Simulation summary

compound; symmetry; theory; magnetic moment per atom [μB/atom]
CsScO₂; R3̄m, No. 166; r2SCAN meta-GGA; 0.00
Ni3SbH; Pm-3m; r2SCAN meta-GGA; 0.00
CaPoI; P4/nmm; r²SCAN+rVV10; 0.00
Sc₃P; Pnma, No. 62; DFT (PBE); 0.00
NbReO₆; I4, No. 79; r²SCAN+rVV10; 0.00
Ba₂CuSi₂P; P3m1, No. 156; r²SCAN+rVV10; 0.00
tetragonal PdO; -; r²SCAN+rVV10; 0.00
BaCuScTe₃; Cmcm, No. 63; r²SCAN+rVV10; 0.00
SrTl₂Sn₃; Cmmm, No. 65; r2SCAN meta-GGA; 0.00
LiGaSi₂N₄; I4̄, No. 82; r²SCAN+rVV10; 0.00
YbMgS₂; P3m1, No. 156; r2SCAN meta-GGA; 0.00
InBN; Pca2₁, No. 29; r²SCAN+rVV10; 0.00
Bi₂TeS₂; R3̄m, No. 166; r²SCAN+D3; 0.00
Na₆HCl₃; P4mm, No. 99; r²SCAN+rVV10; 0.00
SbAsO3; Pbca; r²SCAN+rVV10; 0.00
MnAs2; Pnnm; DFT (PBE); 0.33
Li2Cu3Al; P-62m; r2SCAN meta-GGA; 0.00
ZnGa₂SnP₄; Pm, No. 6; HSE06 hybrid DFT; 0.00
β-Ag₂Te; P2₁/c, No. 14; r2SCAN meta-GGA; 0.00
ordered Rb₀.₅Li₀.₅GeI₃; R3, No. 146; r2SCAN meta-GGA; 0.00
NaSbP₂Se₆; R3, No. 146; r2SCAN meta-GGA; 0.00
ordered BiSI₀.₅Br₀.₅; P2/c, No. 13; HSE06+D3; 0.00
Rb2Ge2Se5; Cmcm; r²SCAN+rVV10; 0.00
SrNb₂O₆; P3̄, No. 147; HSE06 hybrid DFT; 0.00
MgZr₂ON₂; I4/mmm, No. 139; DFT (PBE); 0.00
Cu2ZrSeS2; Pmma; HSE06 hybrid DFT; 0.00
Li₂BeO₂; Pbcn, No. 60; r2SCAN meta-GGA; 0.00
ZrNb₂MoN₄; P6̄m2, No. 187; DFT-LDA; 0.00
Ga₂ZrCl₆; Fm3̄m, No. 225; r²SCAN+D4; 0.00
Ac₂PBr; R3̄m, No. 166; r2SCAN meta-GGA; 0.00
LiLuPb; P6₃mc, No. 186; r2SCAN meta-GGA; 0.00
In2Te2Se; Cc; r2SCAN meta-GGA; 0.00